Computed values

Crystal & Symmetry & Theory & Volume [Å³ per atom] \\
\hline
Ba1 Tl2 Y1 & P4/mmm, tetragonal & r2SCAN & 32.2 \\